Computed values

When splitting of Mo(CO)5* into co-products Mo(CO)4* and CO* on the (321) face of molybdenum is calculated with rev-vdW-DF2 (remark: the barrier may be too low, as DFT didn't follow the whole path), the Mo-C separation at the saddle point for the dissociating bond is 2.71 Å, the rigid-slab imaginary frequency at the first-order saddle point, given as a positive number is 23 cm^-1, the net Bader charge of the adsorbate at the transition state is -3.23 e and the ZPE correction to E_a,fwd is 0.03 eV.